Simulation summary

When Ti₇MnPb₈O₂₄ [P4mm, tetragonal] (carriers: holes) is calculated with HSE06 (remark: without spin-orbit coupling), the min[E_VB1(k) − E_VB2(k)] for the top two valence bands near the VBM (HSE06) is 0.00 eV. When the (0001) AlCdGe₃Si₃AsS surface [R3m, rhombohedral] is calculated with r2SCAN (remark: may be polar), the surface energy σ is 0.92 J/m2.